First-principles data

When BiBr3 (C2/m) (+1% biaxial strain in the (001) plane) is calculated with r²SCAN+rVV10, the E(ε) − E(0) is 0.634 meV/atom and the average in-plane normal stress (+ tensile, − compressive) is 0.284 GPa.
When stannite-type Cu2HgSiTe4 (+1.6% axial strain along [100] at fixed cross-section) is calculated with DFT-r2SCAN, the E(ε) − E(0) is 1.638 meV/atom and the uniaxial stress (tension positive) is 1.159 GPa.
When CsYIn2I4Br2 (P1, No. 1) (-1% [001] uniaxial strain) is calculated with PET-OMat-S (machine-learned potential), the E(ε) − E(0) is 0.115 meV/atom and the uniaxial stress (tension positive) is -0.069 GPa.
When sinoite (Si2N2O) ((001)-plane biaxial strain: +4.5%) is calculated with mBEEF, the E(ε) − E(0) is 59.34 meV/atom and the average in-plane normal stress (+ tensile, − compressive) is 17.79 GPa.